DFT results

According to B3LYP-D4/C-PCM with 12 explicit outer waters, the singly charged C2H5N4 cation in the aqueous phase (singlet, protonated at ring N ×2; ligand, in any protonation state: 3-amino-1,2,4-triazole) has a mean number of hydrogen bonds donated to the outer waters of 4 and a mean number of hydrogen bonds accepted from the outer waters of 1.7.

At the B3LYP-D4/C-PCM with 12 explicit outer waters level, the solute C2H4O2S in liquid H2O (singlet, protonated at carboxyl O and thiol S; ligand, in any protonation state: thioglycolate) shows a mean number of hydrogen bonds donated to the outer waters of 1 and a mean number of hydrogen bonds accepted from the outer waters of 3.

At the B3LYP-D4/C-PCM with 12 explicit outer waters level, the solute C7H6O2 in liquid H2O (singlet, protonated at carboxyl O; ligand, in any protonation state: benzoate) shows a mean number of hydrogen bonds donated to the outer waters of 1 and a mean number of hydrogen bonds accepted from the outer waters of 1.7.

At the B3LYP-D4/C-PCM with 12 explicit outer waters level, the solute C3H7NO3 in liquid H2O (singlet, protonated at alcohol O and amine N; ligand, in any protonation state: L-serinate) shows a mean number of hydrogen bonds donated to the outer waters of 3.3 and a mean number of hydrogen bonds accepted from the outer waters of 4.7.

At the B3LYP-D4/C-PCM with 12 explicit outer waters level, the solute CH4N2S in liquid H2O (singlet; ligand, in any protonation state: thiourea) (remark: a structure keeps a stray imaginary mode) shows a mean number of hydrogen bonds donated to the outer waters of 2 and a mean number of hydrogen bonds accepted from the outer waters of 2.3.

According to B3LYP-D4/C-PCM with 12 explicit outer waters, the singly charged C5H10NO4 cation in the aqueous phase (singlet, protonated at amine N and carboxyl O ×2; ligand, in any protonation state: L-glutamate) has a mean number of hydrogen bonds donated to the outer waters of 4 and a mean number of hydrogen bonds accepted from the outer waters of 3.3.

At the B3LYP-D4/C-PCM with 12 explicit outer waters level, the singly charged C6H16NO3 cation in the aqueous phase (singlet, protonated at alcohol O ×3 and amine N; ligand, in any protonation state: triethanolamine) shows a mean number of hydrogen bonds donated to the outer waters of 3 and a mean number of hydrogen bonds accepted from the outer waters of 4.

According to B3LYP-D4/C-PCM with 12 explicit outer waters, aqueous H3SiO4⁻ (singlet, protonated at O ×3; ligand, in any protonation state: silicate) has a mean number of hydrogen bonds donated to the outer waters of 3 and a mean number of hydrogen bonds accepted from the outer waters of 6.

At the B3LYP-D4/C-PCM with 12 explicit outer waters level, aqueous CHO2⁻ (singlet; ligand, in any protonation state: formate) shows a mean number of hydrogen bonds donated to the outer waters of 0.0 and a mean number of hydrogen bonds accepted from the outer waters of 4.7.

According to B3LYP-D4/C-PCM with 12 explicit outer waters, aqueous H2NSO3⁻ (singlet; ligand, in any protonation state: sulfamate) has a mean number of hydrogen bonds donated to the outer waters of 2 and a mean number of hydrogen bonds accepted from the outer waters of 6.3.

According to B3LYP-D4/C-PCM with 12 explicit outer waters, aqueous NH3 (singlet) has a mean number of hydrogen bonds donated to the outer waters of 0.3 and a mean number of hydrogen bonds accepted from the outer waters of 1.

At the B3LYP-D4/C-PCM with 12 explicit outer waters level, the solute C3H6O3 in liquid H2O (singlet, protonated at alcohol O and carboxyl O; ligand, in any protonation state: L-lactate) shows a mean number of hydrogen bonds donated to the outer waters of 2 and a mean number of hydrogen bonds accepted from the outer waters of 3.

At the B3LYP-D4/C-PCM with 12 explicit outer waters level, aqueous C4H3O5³⁻ (singlet; ligand, in any protonation state: L-malate) shows a mean number of hydrogen bonds donated to the outer waters of 0.0 and a mean number of hydrogen bonds accepted from the outer waters of 11.3.

At the B3LYP-D4/C-PCM with 12 explicit outer waters level, aqueous CH4N5⁺ (singlet, protonated at ring N ×2; ligand, in any protonation state: 5-aminotetrazolate) (remark: a structure keeps a stray imaginary mode) shows a mean number of hydrogen bonds donated to the outer waters of 3.7 and a mean number of hydrogen bonds accepted from the outer waters of 1.

At the B3LYP-D4/C-PCM with 12 explicit outer waters level, the solute N2H4 in liquid H2O (singlet; ligand, in any protonation state: hydrazine) shows a mean number of hydrogen bonds donated to the outer waters of 0.3 and a mean number of hydrogen bonds accepted from the outer waters of 2.

At the B3LYP-D4/C-PCM with 12 explicit outer waters level, aqueous C2H8NO⁺ (singlet, protonated at alcohol O and amine N; ligand, in any protonation state: ethanolamine) shows a mean number of hydrogen bonds donated to the outer waters of 3.3 and a mean number of hydrogen bonds accepted from the outer waters of 1.7.

At the B3LYP-D4/C-PCM with 12 explicit outer waters level, aqueous C2H4N4 (singlet, protonated at ring N; ligand, in any protonation state: 3-amino-1,2,4-triazole) shows a mean number of hydrogen bonds donated to the outer waters of 1.7 and a mean number of hydrogen bonds accepted from the outer waters of 3.3.